DFT results

[r2SCAN+rVV10 shifted to the HSE06 gap] K2AgRhBr6 [P-3m1]: calculated E_onset − Eg = 0.22 eV, direct optical absorption onset E_onset at 10 μm⁻¹ = 3.18 eV, direct absorption coefficient at 589 nm = 0.00 per μm, photovoltaic efficiency limit of a 0.5 μm film from direct optical transitions = 11.8 %
[DFT-r2SCAN] Ba2PdInO6 [Fm-3m]: net magnetic moment μ = 0.10 μ_B/atom
[r2SCAN+U shifted to the HSE06 gap] Pb2VOF6 [C2/c]: direct optical absorption onset E_onset at 1 μm⁻¹ = 5.62 eV, calculated E_onset − Eg = 1.66 eV, direct optical absorption onset E_onset at 10 μm⁻¹ = 5.86 eV, direct absorption coefficient at 589 nm = 0.00 per μm, photovoltaic efficiency limit of a 0.5 μm film from direct optical transitions = 0.0 %
[DFT-r2SCAN] SrCaMg2In4 [R-3m]: electric field gradient (EFG) Vzz at strontium nuclei = -0.29 ×10²¹ V/m², asymmetry parameter of the electric field gradient at Sr = 0.00, absolute value of the nuclear quadrupole coupling constant of strontium = 2.12 MHz, highest zero-field quadrupole resonance frequency of the Sr nuclei = 0.353 MHz, electric field gradient (EFG) Vzz at calcium nuclei = -0.74 ×10²¹ V/m², asymmetry parameter of the electric field gradient at Ca = 0.00
[DFT-HSE06] Na4BiH [C2/m]: calculated lowest direct bandgap = 1.42 eV, bandgap calculated with spin–orbit coupling (SOC) = 0.89 eV, calculated smallest direct gap including spin–orbit coupling (SOC) = 1.06 eV
[DFT-r2SCAN] ScHf2Ti3 [P-62m]: saturation magnetic polarisation Js = 0.001 T, spin polarisation P(EF) = 0.0 %
[DFT-r2SCAN] KFeAlH6 [P312]: electric field gradient (EFG) Vzz at potassium nuclei = -3.31 ×10²¹ V/m², asymmetry parameter of the electric field gradient at K = 0.00, absolute value of the nuclear quadrupole coupling constant of potassium = 4.83 MHz, highest zero-field quadrupole resonance frequency of the K nuclei = 2.41 MHz, electric field gradient (EFG) Vzz at iron nuclei = 3.49 ×10²¹ V/m², asymmetry parameter of the electric field gradient at Fe = 0.00
[DFT-HSE06] NaNiIrO4 [Imma]: magnitude of the largest Ni magnetic moment within atomic spheres = 1.62 μ_B, magnitude of the largest Ir magnetic moment within atomic spheres = 0.85 μ_B, magnitude of the largest O magnetic moment within atomic spheres = 0.17 μ_B
[DFT-r2SCAN] Mn5Ga2Si [I4/mmm]: unscreened intraband plasma energy = 4.27 eV, lowest of the three principal unscreened plasma energies = 3.92 eV, first (lowest) plasmon energy = 17.89 eV, fraction of incident sunlight absorbed by an opaque specimen = 45 %, luminous transmittance T_lum for a 10 nm thin film = 21 %, spectral extent of optical hyperbolicity = 0.00 eV
[DFT-r2SCAN] UIrSn [P-62m], 193Ir Mössbauer spectrum: mean isomer shift δ with respect to metallic iridium = 1.07 mm/s
[r2SCAN+rVV10] C14H10ClNO3S [P-1]: shortest C–H bond length = 1.08 angstrom, shortest C–O bond length = 1.22 angstrom, nearest-neighbour spacing d(C–C) = 1.38 angstrom, shortest C–N bond length = 1.38 angstrom, shortest O–S bond length = 1.44 angstrom, shortest C–Cl bond length = 1.74 angstrom
[r2SCAN+rVV10] Rb2Tl2Te2S [C2/m]: absorption cross section per particle volume (C_abs/V) for a small sphere immersed in water, 400 to 700 nm = 20 μm²/μm³, absorption cross section per particle volume (C_abs/V) for a small sphere immersed in water, 700 to 1350 nm = 2.6 μm²/μm³
[DFT-r2SCAN] ZrTi2Sb [Cmcm]: absolute value of the nuclear quadrupole coupling constant of antimony = 19.0 MHz, highest zero-field quadrupole resonance frequency of the Sb nuclei = 5.71 MHz
[r2SCAN+U shifted to the HSE06 gap] CsMnHP3O10 [C2]: direct optical absorption onset E_onset at 1 μm⁻¹ = 3.23 eV, calculated E_onset − Eg = 0.38 eV, direct optical absorption onset E_onset at 10 μm⁻¹ = 6.60 eV, direct absorption coefficient at 589 nm = 0.00 per μm, photovoltaic efficiency limit of a 0.5 μm film from direct optical transitions = 2.2 %
[DFT-r2SCAN] SrMgIr2Si [P4/nmm]: imaginary part of the dielectric constant due to interband transitions at 3 eV = 12, imaginary part of the dielectric constant due to interband transitions at 5 eV = 5.2
[DFT-r2SCAN] Pd2CuAu2 [C2/m]: Bader partial charge averaged over Pd sites = -0.02 e, Bader partial charge averaged over Cu sites = 0.38 e, Bader partial charge averaged over Au sites = -0.17 e
[DFT-r2SCAN] Sc10As3Se3 [P-62m]: N_3d(EF) of Sc in states/(eV·Sc atom) = 0.65, N_4s(EF) of As in states/(eV·As atom) = 0.003, N_4p(EF) of As in states/(eV·As atom) = 0.055, N_4p(EF) of Se in states/(eV·Se atom) = 0.050
[r2SCAN+rVV10] CsAgUS3 [Cmcm]: net magnetic moment μ = 0.33 μ_B/atom
[r2SCAN+rVV10 shifted to the HSE06 gap] RbTl2PaTe4 [P2/m]: calculated E_onset − Eg = 0.70 eV, direct optical absorption onset E_onset at 10 μm⁻¹ = 2.15 eV, direct absorption coefficient at 589 nm = 7.1 per μm, photovoltaic efficiency limit of a 0.5 μm film from direct optical transitions = 15.2 %
[r2SCAN+rVV10 shifted to the HSE06 gap] MnMoSe4 [P-6m2]: refractive index for 589 nm light polarised normal to the c axis = 4.54, refractive index nc at 589 nm = 3.68
[r2SCAN+U] CeInSn2Br8 [P2/m]: local magnetic moment on Ce = 1.01 μ_B
[DFT-r2SCAN] Co6Ge2C [P4/mmm]: net magnetic moment μ = 0.50 μ_B/atom
[DFT-r2SCAN] LaSc3Pt2 [Pmc2_1]: lightness in the CIE L*a*b* color space = 77, CIELAB a* (+ red, − green) = 0.00, yellowness (b*) = 10, CIE 1976 a,b chroma = 10
[DFT-r2SCAN] BaRuTaO6 [P312]: K/μ = 2.56, vl = 4.92 km/s, speed of sound (transverse waves) = 2.49 km/s, mean sound speed = 2.79 km/s, θ_Debye = 334 K, κ_min = 0.89 W m⁻¹ K⁻¹